{"formula": "Pd2AgAs", "sg": "Fm-3m", "case": "on the lattice of Pd2AgSb", "xc": "HISS", "average DOS within approximately ±0.2 eV of the Fermi level [states/eV per atom]": 0.307, "Fermi velocity averaged over the Fermi surface [10⁵ m/s]": 8.937}
{"formula": "hexagonal CaAuSb", "sg": "P63mc", "xc": "DFT (LDA)", "average DOS within approximately ±0.2 eV of the Fermi level [states/eV per atom]": 0.064, "shear modulus (VRH average) [GPa]": 36.46, "E_Hill [GPa]": 93.89, "elastic stiffness c11 [GPa]": 140.9, "elastic stiffness c12 [GPa]": 79.90, "elastic stiffness c13 [GPa]": 42.61}
{"formula": "Zr3Ru", "sg": "Immm", "xc": "WC", "average DOS within approximately ±0.2 eV of the Fermi level [states/eV per atom]": 1.021, "Fermi velocity averaged over the Fermi surface [10⁵ m/s]": 3.229}
{"formula": "inverse Heusler Mn2FeGa", "sg": "F-43m", "case": "-3% biaxial strain in the (001) plane", "xc": "PBEsol+SOC", "average DOS within approximately ±0.2 eV of the Fermi level [states/eV per atom]": 1.459, "maximum site-projected spin moment [μB]": 1.818, "maximum absolute local orbital moment [μB]": 0.065}
{"formula": "monoclinic MoAu", "sg": "P21/m", "xc": "DFT-HSE06", "remark": "doubtful", "average DOS within approximately ±0.2 eV of the Fermi level [states/eV per atom]": 0.443}
{"formula": "tetragonal ZrVAg", "sg": "P4/nmm", "xc": "WC", "average DOS within approximately ±0.2 eV of the Fermi level [states/eV per atom]": 0.876}
{"formula": "tetragonal Mg2Y3Sc", "sg": "P4/mmm", "case": "+3% uniaxial strain along [100]", "xc": "MS-PBEl", "average DOS within approximately ±0.2 eV of the Fermi level [states/eV per atom]": 1.501}
{"formula": "tetragonal Cd5Al3", "sg": "P4/mmm", "case": "on the lattice of Ag5Al3", "xc": "MS-B86bl", "average DOS within approximately ±0.2 eV of the Fermi level [states/eV per atom]": 0.374}
{"formula": "hexagonal TiPdAl", "sg": "P-62m", "xc": "HISS+SOC", "average DOS within approximately ±0.2 eV of the Fermi level [states/eV per atom]": 0.425}
{"formula": "tetragonal CoSn2", "sg": "I4/mcm", "case": "+3% uniaxial strain along [110]", "xc": "SG4", "average DOS within approximately ±0.2 eV of the Fermi level [states/eV per atom]": 0.489, "energy relative to the unstrained structure [meV per atom]": 9.133, "uniaxial stress (tension positive) [GPa]": 5.461}
{"formula": "ZrSi2-type HfGe2", "case": "+1.5% biaxial strain in the (001) plane", "xc": "r²SCAN+D3(BJ)-ATM", "average DOS within approximately ±0.2 eV of the Fermi level [states/eV per atom]": 0.280, "energy relative to the unstrained structure [meV per atom]": 5.190, "⟨σ_∥⟩ (tension positive) [GPa]": 3.059}
{"formula": "cubic HfAuMg2", "sg": "F-43m", "xc": "vdW-DF3-opt2", "average DOS within approximately ±0.2 eV of the Fermi level [states/eV per atom]": 0.461, "shear modulus (VRH average) [GPa]": 36.32, "E_Hill [GPa]": 96.23, "elastic stiffness c11 [GPa]": 111.6, "elastic stiffness c12 [GPa]": 81.38, "elastic stiffness c44 [GPa]": 64.41}
{"formula": "orthorhombic Ti2NbAl2", "sg": "Amm2", "xc": "MS-PBEl", "average DOS within approximately ±0.2 eV of the Fermi level [states/eV per atom]": 0.820}
{"formula": "hexagonal NdCuSi", "sg": "P63/mmc", "xc": "DFT-HSE06", "average DOS within approximately ±0.2 eV of the Fermi level [states/eV per atom]": 0.171, "spin polarisation in the vicinity of the Fermi level [%]": 55.87, "maximum site-projected spin moment [μB]": 3.030}
{"formula": "rhombohedral ordered Sb1.5As2.5Ga", "sg": "R3m", "xc": "MGGAC", "average DOS within approximately ±0.2 eV of the Fermi level [states/eV per atom]": 0.179}
{"formula": "Zn4GaSi", "sg": "Pmmm", "xc": "SG4", "average DOS within approximately ±0.2 eV of the Fermi level [states/eV per atom]": 0.314}
{"formula": "hexagonal Mo3Rh2Co", "sg": "P-6m2", "case": "at 8 GPa", "xc": "DFT (LDA)", "average DOS within approximately ±0.2 eV of the Fermi level [states/eV per atom]": 0.981, "spin polarisation in the vicinity of the Fermi level [%]": -5.19, "maximum site-projected spin moment [μB]": 0.318}
{"formula": "LaTiBN", "sg": "P4/nmm", "xc": "DFT-PBEsol", "average DOS within approximately ±0.2 eV of the Fermi level [states/eV per atom]": 0.867, "spin polarisation in the vicinity of the Fermi level [%]": -2.86, "shear modulus (VRH average) [GPa]": 64.13, "E_Hill [GPa]": 165.1, "elastic stiffness c11 [GPa]": 194.1, "elastic stiffness c12 [GPa]": 118.1}
{"formula": "tetragonal Ir4Ga3Si", "sg": "P4/mmm", "xc": "DFT-r2SCAN", "average DOS within approximately ±0.2 eV of the Fermi level [states/eV per atom]": 0.258}
{"formula": "hexagonal BaCu2Al3", "sg": "P6/mmm", "xc": "DFT-HSE06", "average DOS within approximately ±0.2 eV of the Fermi level [states/eV per atom]": 0.344}
{"formula": "MgAg2Cu", "sg": "I4/mmm", "case": "+2.4% biaxial strain in the (110) plane, other dimensions held", "xc": "DFT-HSE06", "average DOS within approximately ±0.2 eV of the Fermi level [states/eV per atom]": 0.255, "Fermi velocity averaged over the Fermi surface [10⁵ m/s]": 14.52, "energy relative to the unstrained structure [meV per atom]": 10.59, "⟨σ_∥⟩ (tension positive) [GPa]": 3.960}
{"formula": "cubic MgY3O", "sg": "Pm-3m", "xc": "DFT-PBEsol", "average DOS within approximately ±0.2 eV of the Fermi level [states/eV per atom]": 0.654, "shear modulus (VRH average) [GPa]": 50.99, "E_Hill [GPa]": 124.2, "elastic stiffness c11 [GPa]": 133.4, "elastic stiffness c12 [GPa]": 43.62, "elastic stiffness c44 [GPa]": 55.51}
{"formula": "orthorhombic Ti3In", "sg": "Pmmn", "xc": "r²SCAN+rVV10", "average DOS within approximately ±0.2 eV of the Fermi level [states/eV per atom]": 0.813}
{"formula": "Co2GaAl", "sg": "P4/mmm", "xc": "vdW-DF-cx", "average DOS within approximately ±0.2 eV of the Fermi level [states/eV per atom]": 0.599, "Fermi velocity averaged over the Fermi surface [10⁵ m/s]": 2.421}